DFT results

crystal & case & method & remark & result \\
\hline
In$_2$O$_3$:Si (Ia-3, [Si] = 4.8×10²⁰ cm⁻³, 1.56% of In sites) & periodic array of neutral dopants, site beside 6 O, at the undoped r2SCAN lattice, site symmetry -3, no spin-orbit coupling & r2SCAN & not checked against measurements; another form is close in energy, and other methods may prefer it & dopant scattering potential for electrons (rms matrix element times cell volume, between states 0.54 Å⁻¹ apart and 0.99 eV from the band edge) 8 eV Å³ \\
BP (F-43m) with O on 6.25% of the P sites (2.7×10²¹ cm⁻³) & periodic array of neutral dopants, at the undoped r2SCAN lattice, site symmetry 3m, no spin-orbit coupling & TASK on r²SCAN geometries & not checked against measurements & dopant scattering potential for electrons (rms matrix element times cell volume, between states 1.39 Å⁻¹ apart and 0.10 eV from the band edge) 14 eV Å³ \\
P-4m2 phase of Si$_3$Ge with carbon substituted for 1.04% of its silicon atoms (3.8×10²⁰ dopants per cm³) & ordered alloy, periodic array of neutral dopants, site beside 4 Si, at the undoped r2SCAN lattice, site symmetry -42m, no spin-orbit coupling & LAK on r²SCAN geometries & not checked against measurements; another form is close in energy, and other methods may prefer it & dopant scattering potential for electrons (rms matrix element times cell volume, between states 0.57 Å⁻¹ apart and 0.21 eV from the band edge) 63 eV Å³ \\
R3m phase of InGaZnO$_4$ with lutetium impurities occupying 6.25% of the indium lattice sites (7.7×10²⁰ per cm³) & crystal with Ga and Zn in separate layers, periodic array of neutral dopants, at the undoped r2SCAN lattice, no spin-orbit coupling & LAK on r²SCAN geometries & not checked against measurements & dopant scattering potential for electrons (rms matrix element times cell volume, between states 0.60 Å⁻¹ apart and 1.09 eV from the band edge) 39 eV Å³ \\